DFT results

ScZrNbAl3 (space group R3m), (11-23) surface
functional: r²SCAN
γ<sub>surf</sub>: 1.75 J m⁻²